Calculated properties

compound, space group, theory, remark, result
orthorhombic magnesium titanium nitride (MgTi2N3), Immm, r²SCAN, -, intermediate principal plasma energy normalized to the largest 0.91; α_sol (flat surface) 58 %; luminous transmittance in daylight (10 nm film) 68 %; −ε′/ε″ (633 nm) 0.00; reflectance at 633 nm 19 %; polarization contrast in reflectance at 633 nm 7 points
tetragonal La4In3 intermetallic, I4/mmm, r²SCAN, -, intermediate principal plasma energy normalized to the largest 1; α_sol (flat surface) 39 %; luminous transmittance in daylight (10 nm film) 23 %; −ε′/ε″ (350 nm) 0.58; reflectance at 350 nm 54 %; polarization contrast in reflectance at 350 nm 3 points
Mg2ZrIr, Fm-3m, r²SCAN, -, intermediate principal plasma energy normalized to the largest 1; α_sol (flat surface) 39 %; luminous transmittance in daylight (10 nm film) 36 %; −ε′/ε″ (633 nm) 1.02; reflectance at 633 nm 75 %; polarization contrast in reflectance at 633 nm 0 points
monoclinic Te2Se, C2/m, r2SCAN+rVV10, -, intermediate principal plasma energy normalized to the largest 0.92; α_sol (flat surface) 14 %; luminous transmittance in daylight (10 nm film) 14 %; −ε′/ε″ (633 nm) 1.22; reflectance at 633 nm 89 %; polarization contrast in reflectance at 633 nm 15 points
1T-TaSe2, P-3m1, r²SCAN, -, intermediate principal plasma energy normalized to the largest 1; α_sol (flat surface) 54 %; luminous transmittance in daylight (10 nm film) 68 %; −ε′/ε″ (633 nm) 0.22; reflectance at 633 nm 49 %; polarization contrast in reflectance at 633 nm 37 points
orthorhombic praseodymium tin antimonide (Pr2SnSb4), Immm, r²SCAN, -, intermediate principal plasma energy normalized to the largest 0.97; α_sol (flat surface) 43 %; luminous transmittance in daylight (10 nm film) 27 %; −ε′/ε″ (633 nm) 0.00; reflectance at 633 nm 51 %; polarization contrast in reflectance at 633 nm 4 points
rhombohedral Pa2Fe3Co intermetallic, R-3m, r²SCAN, -, intermediate principal plasma energy normalized to the largest 1; α_sol (flat surface) 37 %; luminous transmittance in daylight (10 nm film) 12 %; −ε′/ε″ (633 nm) 0.00; reflectance at 633 nm 62 %; polarization contrast in reflectance at 633 nm 3 points
Lu3HfTe4, Pm-3m, r2SCAN+rVV10, -, intermediate principal plasma energy normalized to the largest 1; α_sol (flat surface) 39 %; luminous transmittance in daylight (200 nm film) 0.00 %; −ε′/ε″ (555 nm) 0.68; reflectance at 555 nm 51 %; polarization contrast in reflectance at 555 nm 0 points
hexagonal Rh2Ir intermetallic, P63/mmc, r²SCAN, -, intermediate principal plasma energy normalized to the largest 1; α_sol (flat surface) 19 %; luminous transmittance in daylight (10 nm film) 10 %; −ε′/ε″ (633 nm) 0.95; reflectance at 633 nm 79 %; polarization contrast in reflectance at 633 nm 7 points
trigonal lithium rhodium germanide (LiRh3Ge6), P-3m1, r²SCAN, -, intermediate principal plasma energy normalized to the largest 1; α_sol (flat surface) 38 %; luminous transmittance in daylight (10 nm film) 32 %; −ε′/ε″ (633 nm) 0.36; reflectance at 633 nm 57 %; polarization contrast in reflectance at 633 nm 0 points
tetragonal LiGa3 intermetallic, P42/mnm, r²SCAN, -, intermediate principal plasma energy normalized to the largest 0.99; α_sol (flat surface) 16 %; luminous transmittance in daylight (10 nm film) 14 %; −ε′/ε″ (532 nm) 1.49; reflectance at 532 nm 81 %; polarization contrast in reflectance at 532 nm 8 points
orthorhombic Lu3GeS2, Immm, r²SCAN, -, intermediate principal plasma energy normalized to the largest 0.92; α_sol (flat surface) 58 %; luminous transmittance in daylight (10 nm film) 49 %; −ε′/ε″ (633 nm) 0.00; reflectance at 633 nm 29 %; polarization contrast in reflectance at 633 nm 3 points
tetragonal lithium magnesium mercury silicide (LiMg4HgSi), P4/mmm, r²SCAN, -, intermediate principal plasma energy normalized to the largest 1; α_sol (flat surface) 46 %; luminous transmittance in daylight (10 nm film) 17 %; −ε′/ε″ (300 nm) 1.27; reflectance at 300 nm 69 %; polarization contrast in reflectance at 300 nm 5 points
Al2WN3, I4/mmm, r²SCAN, -, intermediate principal plasma energy normalized to the largest 0.90; α_sol (flat surface) 43 %; luminous transmittance in daylight (200 nm film) 0.00 %; −ε′/ε″ (555 nm) 1.33; reflectance at 555 nm 62 %
orthorhombic LiCd2 intermetallic, Immm, r²SCAN, -, intermediate principal plasma energy normalized to the largest 0.98; α_sol (flat surface) 25 %; luminous transmittance in daylight (10 nm film) 22 %; −ε′/ε″ (633 nm) 0.72; reflectance at 633 nm 69 %; polarization contrast in reflectance at 633 nm 19 points
orthorhombic MgSb2O, Pmna, r²SCAN, -, intermediate principal plasma energy normalized to the largest 0.58; α_sol (flat surface) 27 %; luminous transmittance in daylight (10 nm film) 10 %; −ε′/ε″ (633 nm) 0.27; reflectance at 633 nm 77 %; polarization contrast in reflectance at 633 nm 8 points
rhombohedral calcium phosphide (Ca2P), R-3m, r²SCAN, -, intermediate principal plasma energy normalized to the largest 1; α_sol (flat surface) 76 %; luminous transmittance in daylight (200 nm film) 5 %; −ε′/ε″ (555 nm) 0.00; reflectance at 555 nm 20 %; polarization contrast in reflectance at 555 nm 11 points
orthorhombic lithium nickel silicide (LiNiSi), Pnma, r²SCAN, -, intermediate principal plasma energy normalized to the largest 0.81; α_sol (flat surface) 41 %; luminous transmittance in daylight (10 nm film) 27 %; −ε′/ε″ (532 nm) 0.36; reflectance at 532 nm 57 %; polarization contrast in reflectance at 532 nm 7 points
Pd2PtAl6, P4/mmm, r²SCAN, -, intermediate principal plasma energy normalized to the largest 1; α_sol (flat surface) 25 %; luminous transmittance in daylight (10 nm film) 53 %; −ε′/ε″ (532 nm) 1.30; reflectance at 532 nm 65 %; polarization contrast in reflectance at 532 nm 7 points
Ni2SbTe2, P63/mmc, r²SCAN, -, intermediate principal plasma energy normalized to the largest 1; α_sol (flat surface) 44 %; luminous transmittance in daylight (10 nm film) 22 %; −ε′/ε″ (633 nm) 0.00; reflectance at 633 nm 56 %; polarization contrast in reflectance at 633 nm 14 points
LaAuIn4, Cmcm, r²SCAN, -, intermediate principal plasma energy normalized to the largest 0.98; α_sol (flat surface) 32 %; luminous transmittance in daylight (10 nm film) 19 %; −ε′/ε″ (633 nm) 0.35; reflectance at 633 nm 64 %; polarization contrast in reflectance at 633 nm 8 points
cubic iron aluminum silicide (Fe2Al3Si), Fd-3m, r²SCAN, -, intermediate principal plasma energy normalized to the largest 1; α_sol (flat surface) 49 %; luminous transmittance in daylight (10 nm film) 25 %; −ε′/ε″ (800 nm) 0.00; reflectance at 800 nm 57 %; polarization contrast in reflectance at 800 nm 0 points
orthorhombic MgCuSn intermetallic, Pnma, r²SCAN, -, intermediate principal plasma energy normalized to the largest 0.97; α_sol (flat surface) 38 %; luminous transmittance in daylight (10 nm film) 35 %; −ε′/ε″ (633 nm) 0.00; reflectance at 633 nm 36 %; polarization contrast in reflectance at 633 nm 10 points
CoNiSi4, R-3m, r²SCAN, -, intermediate principal plasma energy normalized to the largest 1; α_sol (flat surface) 49 %; luminous transmittance in daylight (10 nm film) 42 %; −ε′/ε″ (250 nm) 0.00; reflectance at 250 nm 38 %; polarization contrast in reflectance at 250 nm 1 points
tetragonal sodium iridium boride (Na3IrB), P4/nmm, r²SCAN, -, intermediate principal plasma energy normalized to the largest 1; α_sol (flat surface) 31 %; luminous transmittance in daylight (10 nm film) 73 %; −ε′/ε″ (633 nm) 1.47; reflectance at 633 nm 65 %; polarization contrast in reflectance at 633 nm 19 points
hexagonal Li2PtIn intermetallic, P63/mmc, r²SCAN, -, intermediate principal plasma energy normalized to the largest 1; α_sol (flat surface) 30 %; luminous transmittance in daylight (10 nm film) 55 %; −ε′/ε″ (633 nm) 1.76; reflectance at 633 nm 65 %; polarization contrast in reflectance at 633 nm 50 points
orthorhombic Bi6SnSb2Se, Imm2, r2SCAN+rVV10, "only rough, in a semimetal", intermediate principal plasma energy normalized to the largest 0.43
B1 yttrium monotelluride, -, r2SCAN+rVV10, -, intermediate principal plasma energy normalized to the largest 1; α_sol (flat surface) 41 %; luminous transmittance in daylight (200 nm film) 1 %; −ε′/ε″ (555 nm) 0.25; reflectance at 555 nm 29 %; polarization contrast in reflectance at 555 nm 0 points
orthorhombic IrIn2 intermetallic, Fddd, r²SCAN, -, intermediate principal plasma energy normalized to the largest 0.87; α_sol (flat surface) 42 %; luminous transmittance in daylight (10 nm film) 40 %; −ε′/ε″ (633 nm) 0.07; reflectance at 633 nm 44 %; polarization contrast in reflectance at 633 nm 23 points
tetragonal vanadium selenide (V2Se), P4/nmm, r2SCAN+rVV10, -, intermediate principal plasma energy normalized to the largest 1; α_sol (flat surface) 45 %; luminous transmittance in daylight (10 nm film) 26 %; −ε′/ε″ (633 nm) 0.00; reflectance at 633 nm 47 %; polarization contrast in reflectance at 633 nm 11 points
tetragonal Ag3In8Ga intermetallic, I4/mmm, r²SCAN, -, intermediate principal plasma energy normalized to the largest 1; α_sol (flat surface) 19 %; luminous transmittance in daylight (10 nm film) 16 %; −ε′/ε″ (633 nm) 1.38; reflectance at 633 nm 83 %; polarization contrast in reflectance at 633 nm 1 points
monoclinic Sc4Ca2SiSe5, P2/m, r²SCAN, -, intermediate principal plasma energy normalized to the largest 0.94; α_sol (flat surface) 66 %; luminous transmittance in daylight (200 nm film) 0.00 %; −ε′/ε″ (555 nm) 0.00; reflectance at 555 nm 25 %; polarization contrast in reflectance at 555 nm 10 points